C [Fd-3m, cubic], H-B pair (H_i–B_C), lowest-energy structure taken separately for each charge by HSE06 (remark: the pair may not be bound) -> change in defect formation energy at -1.5% volumetric strain under hydrostatic deformation, charge state -1, Fermi level at the VBM 294 meV, change in defect formation energy at +1.5% volumetric strain under hydrostatic deformation, charge state -1, Fermi level at the VBM -290 meV, formation energy shift for q = -1 at EF = EV under -2% in-plane biaxial strain on (001), energetically preferred orientation 486 meV, formation energy shift for q = -1 at EF = EV under +2% in-plane biaxial strain on (001), energetically preferred orientation -965 meV, ΔE_form (-1% strain, uniaxial stress ∥ [110], q = -1, EF at VBM, most stable orientation) 12 meV, ΔE_form (+1% strain, uniaxial stress ∥ [110], q = -1, EF at VBM, most stable orientation) -348 meV
wurtzite BeO, H-H pair (H_i–H_i), lowest-energy structure taken separately for each charge by HSE06 (remark: the pair may not be bound; not checked against measurements) -> change in defect formation energy at -1.5% volumetric strain under hydrostatic deformation, charge state -2, Fermi level at the VBM 294 meV, change in defect formation energy at +1.5% volumetric strain under hydrostatic deformation, charge state -2, Fermi level at the VBM -290 meV, strain-induced shift in formation energy under -2% in-plane biaxial strain on (001), q = -2, EF = E_VBM 527 meV, strain-induced shift in formation energy under +2% in-plane biaxial strain on (001), q = -2, EF = E_VBM -791 meV, ΔE_form (-1% strain, uniaxial stress ∥ [100], q = -2, EF at VBM, most stable orientation) 113 meV, ΔE_form (+1% strain, uniaxial stress ∥ [100], q = -2, EF at VBM, most stable orientation) -148 meV
wurtzite AlN, Fe on the Al site (Fe_Al), lowest-energy structure taken separately for each charge by HSE06 (remark: not checked against measurements) -> change in defect formation energy at -1.5% volumetric strain under hydrostatic deformation, charge state +1, Fermi level at the VBM 27 meV, change in defect formation energy at +1.5% volumetric strain under hydrostatic deformation, charge state +1, Fermi level at the VBM -27 meV, strain-induced shift in formation energy under -2% in-plane biaxial strain on (001), q = +1, EF = E_VBM 21 meV, strain-induced shift in formation energy under +2% in-plane biaxial strain on (001), q = +1, EF = E_VBM -25 meV, strain-induced shift in formation energy for charge state q = +1 with EF at the valence band maximum, uniaxial stress along [100], ε = -1% -2 meV, strain-induced shift in formation energy for charge state q = +1 with EF at the valence band maximum, uniaxial stress along [100], ε = +1% -3 meV
sapphire (Al2O3), P on the O site (P_O), lowest-energy structure taken separately for each charge by HSE06 (remark: not checked against measurements) -> change in defect formation energy at -1.5% volumetric strain under hydrostatic deformation, charge state +1, Fermi level at the VBM 391 meV, change in defect formation energy at +1.5% volumetric strain under hydrostatic deformation, charge state +1, Fermi level at the VBM -388 meV, strain-induced shift in formation energy under -2% in-plane biaxial strain on (001), q = +1, EF = E_VBM 976 meV, strain-induced shift in formation energy under +2% in-plane biaxial strain on (001), q = +1, EF = E_VBM -765 meV, ΔE_form (-1% strain, uniaxial stress ∥ [100], q = +1, EF at VBM, most stable orientation) 146 meV, ΔE_form (+1% strain, uniaxial stress ∥ [100], q = +1, EF at VBM, most stable orientation) -153 meV
c-Si, Sc interstitial defect (Sc_i), lowest-energy structure taken separately for each charge by HSE06 -> change in defect formation energy at -1.5% volumetric strain under hydrostatic deformation, charge state +3, Fermi level at the VBM 168 meV, change in defect formation energy at +1.5% volumetric strain under hydrostatic deformation, charge state +3, Fermi level at the VBM -161 meV, ΔE_form (-1% strain, uniaxial stress ∥ [110], q = +3, EF at VBM, most stable orientation) 285 meV, ΔE_form (+1% strain, uniaxial stress ∥ [110], q = +3, EF at VBM, most stable orientation) 54 meV
rutile SnO2 [P42/mnm, tetragonal], O self-interstitial (O_i), lowest-energy structure taken separately for each charge by HSE06 (remark: not checked against measurements) -> change in defect formation energy at -1.5% volumetric strain under hydrostatic deformation, charge state +2, Fermi level at the VBM 155 meV, change in defect formation energy at +1.5% volumetric strain under hydrostatic deformation, charge state +2, Fermi level at the VBM -160 meV, strain-induced shift in formation energy under -2% in-plane biaxial strain on (001), q = +2, EF = E_VBM 254 meV, strain-induced shift in formation energy under +2% in-plane biaxial strain on (001), q = +2, EF = E_VBM -310 meV, ΔE_form (-1% strain, uniaxial stress ∥ [100], q = +2, EF at VBM, most stable orientation) 4 meV, ΔE_form (+1% strain, uniaxial stress ∥ [100], q = +2, EF at VBM, most stable orientation) -55 meV
B2 RuAl [Pm-3m, cubic], vanadium on the Al site by PBEsol (remark: not checked against measurements) -> change in defect formation energy at -1.5% volumetric strain under hydrostatic deformation -7 meV, change in defect formation energy at +1.5% volumetric strain under hydrostatic deformation 9 meV, strain-induced change in formation energy, (001) biaxial strain of -2% -2 meV, strain-induced change in formation energy, (001) biaxial strain of +2% 24 meV, change in defect formation energy at -1% strain under uniaxial stress along [100] -1 meV, change in defect formation energy at +1% strain under uniaxial stress along [100] 3 meV
bixbyite In2O3, Ni on the In site (Ni_In), lowest-energy structure taken separately for each charge by HSE06 (remark: not checked against measurements) -> change in defect formation energy at -1.5% volumetric strain under hydrostatic deformation, charge state +1, Fermi level at the VBM -206 meV, change in defect formation energy at +1.5% volumetric strain under hydrostatic deformation, charge state +1, Fermi level at the VBM 194 meV, formation energy shift for q = +1 at EF = EV under -2% in-plane biaxial strain on (001), energetically preferred orientation -249 meV, formation energy shift for q = +1 at EF = EV under +2% in-plane biaxial strain on (001), energetically preferred orientation 293 meV, ΔE_form (-1% strain, uniaxial stress ∥ [110], q = +1, EF at VBM, most stable orientation) -60 meV, ΔE_form (+1% strain, uniaxial stress ∥ [110], q = +1, EF at VBM, most stable orientation) 28 meV
NiSi2 [Fm-3m], Pd on Ni's site by PBEsol (remark: not checked against measurements) -> change in defect formation energy at -1.5% volumetric strain under hydrostatic deformation 130 meV, change in defect formation energy at +1.5% volumetric strain under hydrostatic deformation -124 meV, strain-induced change in formation energy, (001) biaxial strain of -2% 88 meV, strain-induced change in formation energy, (001) biaxial strain of +2% -108 meV, change in defect formation energy at -1% strain under uniaxial stress along [100] 13 meV, change in defect formation energy at +1% strain under uniaxial stress along [100] -15 meV
ordered Hf0.5Zr0.5O2 [Pc, monoclinic], vacancy-Al pair (Va_O–Al_Hf), alloy with ordered site occupancies, energetically preferred defect structure taken separately for each charge by HSE06 (remark: the supercell may bias an open shell's anisotropy; not checked against measurements) -> formation energy relative to the unstrained crystal at -1.5% hydrostatic volume strain, defect charge 0 -154 meV, formation energy relative to the unstrained crystal at +1.5% hydrostatic volume strain, defect charge 0 129 meV, ΔE_form (-2% biaxial strain, (001) plane, q = 0) -245 meV, ΔE_form (+2% biaxial strain, (001) plane, q = 0) 58 meV, formation energy change ΔE_form of the defect in charge state 0 (uniaxial stress ∥ [100], -1% strain) -15 meV, formation energy change ΔE_form of the defect in charge state 0 (uniaxial stress ∥ [100], +1% strain) -6 meV
theta-CuAl2 [I4/mcm], Rh on Al's site by PBEsol (remark: not checked against measurements) -> change in defect formation energy at -1.5% volumetric strain under hydrostatic deformation -57 meV, change in defect formation energy at +1.5% volumetric strain under hydrostatic deformation 56 meV, strain-induced change in formation energy, (001) biaxial strain of -2% 23 meV, strain-induced change in formation energy, (001) biaxial strain of +2% -116 meV, change in defect formation energy at -1% strain under uniaxial stress along [100] 3 meV, change in defect formation energy at +1% strain under uniaxial stress along [100] -18 meV
zinc-blende AlAs [F-43m, cubic], H-vacancy pair (H_i–Va_As), lowest-energy structure taken separately for each charge by HSE06 (remark: not checked against measurements) -> change in defect formation energy at -1.5% volumetric strain under hydrostatic deformation, charge state +2, Fermi level at the VBM 55 meV, change in defect formation energy at +1.5% volumetric strain under hydrostatic deformation, charge state +2, Fermi level at the VBM -67 meV, formation energy shift for q = +2 at EF = EV under +2% in-plane biaxial strain on (001), energetically preferred orientation 127 meV, ΔE_form (-1% strain, uniaxial stress ∥ [110], q = +2, EF at VBM, most stable orientation) 129 meV, ΔE_form (+1% strain, uniaxial stress ∥ [110], q = +2, EF at VBM, most stable orientation) 30 meV